- tetragonal WMn2Ge in P4/mmm, +2.25% biaxial (001) strain at constant perpendicular cell length: r²SCAN optical reflectivity at a wavelength of 589 nm 64.03 %, refractive index at a wavelength of 589 nm 4.264, 589 nm extinction coefficient 4.440, refractive index at a wavelength of 193 nm 1.503, 193 nm extinction coefficient 2.824